First-principles data

a-GaZnO (Ga:Zn = 1:1), O atom (neighbours Ga at 1.84 Å (which has 4 O), Zn at 2.05 Å (4 O), Ga at 2.06 Å (5 O), Ga at 2.29 Å (5 O); 2.44 Å from the defect) at interstitial H (charge 0; as H on metal; nearest metals Zn at 1.8 Å, Ga at 2.6 Å, Ga at 2.7 Å, Ga at 2.8 Å and Ga at 2.9 Å)
functional: LAK on r2SCAN geometries
remark: a learned potential made the glass; this form is never the stable one in HSE06
isotropic ¹⁷O hyperfine coupling: -42.0 MHz
principal ¹⁷O hyperfine value (smallest in size): -21.9 MHz
principal ¹⁷O hyperfine value (middle in size): -22.1 MHz
principal ¹⁷O hyperfine value (largest in size): -82.1 MHz

amorphous InGaZnO4 of low density (4.75 g/cm³), O atom (neighbours In at 2.07 Å (which has 5 O), In at 2.09 Å (4 O), In at 2.17 Å (5 O); 2.3 Å from the defect) at an O vacancy (charge +1; the missing O was bonded to 3 In; nearest metals In at 1.8 Å, In at 2.0 Å, In at 2.2 Å, Zn at 3.2 Å and Zn at 3.4 Å)
functional: r2SCAN
remark: not checked against measurements; a learned potential made the glass; this form is never the stable one in HSE06
isotropic ¹⁷O hyperfine coupling: -44.6 MHz
principal ¹⁷O hyperfine value (smallest in size): -29.2 MHz
principal ¹⁷O hyperfine value (middle in size): -29.7 MHz
principal ¹⁷O hyperfine value (largest in size): -74.9 MHz

a-GaZnO (Ga:Zn = 1:5), O atom (neighbours Ga at 1.85 Å (which has 3 O), Zn at 1.97 Å (4 O), Zn at 2.03 Å (4 O), Zn at 2.20 Å (5 O); 2.97 Å from the defect) at an O vacancy (charge +1; the missing O was bonded to 1 Ga and 3 Zn; nearest metals Ga at 1.5 Å, Zn at 1.9 Å, Zn at 2.2 Å, Zn at 2.3 Å and Zn at 3.4 Å)
functional: r2SCAN
remark: not checked against measurements; a learned potential made the glass; this form is never the stable one in HSE06
isotropic ¹⁷O hyperfine coupling: -24.4 MHz
principal ¹⁷O hyperfine value (smallest in size): -9.7 MHz
principal ¹⁷O hyperfine value (middle in size): -10.0 MHz
principal ¹⁷O hyperfine value (largest in size): -53.6 MHz

amorphous Ga2O3, O atom (neighbours Ga at 1.84 Å (which has 4 O), Ga at 1.91 Å (5 O), Ga at 1.96 Å (3 O); 3.28 Å from the defect) at an O vacancy (charge +1; the missing O was bonded to 3 Ga; nearest metals Ga at 1.7 Å, Ga at 2.5 Å, Ga at 2.6 Å, Ga at 3.6 Å and Ga at 3.6 Å)
functional: LAK on r2SCAN geometries
remark: not checked against measurements; a learned potential made the glass; this form is never the stable one in HSE06
isotropic ¹⁷O hyperfine coupling: -78.8 MHz
principal ¹⁷O hyperfine value (smallest in size): -69.4 MHz
principal ¹⁷O hyperfine value (middle in size): -69.7 MHz
principal ¹⁷O hyperfine value (largest in size): -97.2 MHz

amorphous In-Ga-Zn oxide (In:Ga:Zn = 1:1:4), O atom (neighbours Zn at 2.02 Å (which has 3 O), In at 2.05 Å (4 O), In at 2.07 Å (5 O); 2.37 Å from the defect) at an O vacancy holding two H (charge +1; as two H on metals; the missing O was bonded to 1 In and 3 Zn; nearest metals Zn at 1.8 Å, Zn at 1.9 Å, Zn at 2.1 Å, In at 2.6 Å and Ga at 3.2 Å)
functional: r2SCAN
remark: a learned potential made the glass; this form is never the stable one in HSE06
isotropic ¹⁷O hyperfine coupling: -46.8 MHz
principal ¹⁷O hyperfine value (smallest in size): -30.5 MHz
principal ¹⁷O hyperfine value (middle in size): -30.7 MHz
principal ¹⁷O hyperfine value (largest in size): -79.2 MHz

amorphous Ga-Zn oxide (Ga:Zn = 2:1), O atom (neighbours Ga at 1.89 Å (which has 3 O), Ga at 1.92 Å (4 O), Ga at 1.92 Å (4 O); 2.55 Å from the defect) at an O vacancy (charge +1; the missing O was bonded to 2 Ga and 1 Zn; nearest metals Ga at 1.4 Å, Ga at 1.8 Å, Zn at 2.6 Å, Ga at 3.5 Å and Zn at 3.6 Å)
functional: r2SCAN
remark: not checked against measurements; a learned potential made the glass; this form is never the stable one in HSE06
isotropic ¹⁷O hyperfine coupling: -49.7 MHz
principal ¹⁷O hyperfine value (smallest in size): -37.4 MHz
principal ¹⁷O hyperfine value (middle in size): -37.7 MHz
principal ¹⁷O hyperfine value (largest in size): -74.1 MHz

amorphous indium gallium zinc oxide with an atomic ratio of In:Ga:Zn = 3:2:1, O atom (neighbours Zn at 1.98 Å (which has 4 O), In at 2.11 Å (6 O), In at 2.11 Å (6 O), In at 2.54 Å (7 O); 2.55 Å from the defect) at interstitial H (charge 0; as H on metal; nearest metals Zn at 1.7 Å, Zn at 2.3 Å, Ga at 2.9 Å, Ga at 3.2 Å and Ga at 3.3 Å)
functional: r2SCAN
remark: a learned potential made the glass; the structure isn't a minimum in HSE06; this form is never the stable one in HSE06
isotropic ¹⁷O hyperfine coupling: -53.0 MHz
principal ¹⁷O hyperfine value (smallest in size): -34.8 MHz
principal ¹⁷O hyperfine value (middle in size): -35.0 MHz
principal ¹⁷O hyperfine value (largest in size): -89.3 MHz

amorphous indium gallium zinc oxide with an atomic ratio of In:Ga:Zn = 3:1:2, O atom (neighbours Zn at 1.95 Å (which has 4 O), Zn at 2.06 Å (4 O), In at 2.19 Å (5 O), In at 2.23 Å (6 O); 2.4 Å from the defect) at interstitial H (charge 0; as H on metal; nearest metals Zn at 1.8 Å, In at 2.3 Å, In at 2.8 Å, Zn at 3.0 Å and Ga at 3.1 Å)
functional: LAK on r2SCAN geometries
remark: a learned potential made the glass; the structure isn't a minimum in HSE06; this form is never the stable one in HSE06
isotropic ¹⁷O hyperfine coupling: -44.0 MHz
principal ¹⁷O hyperfine value (smallest in size): -30.6 MHz
principal ¹⁷O hyperfine value (middle in size): -31.1 MHz
principal ¹⁷O hyperfine value (largest in size): -70.2 MHz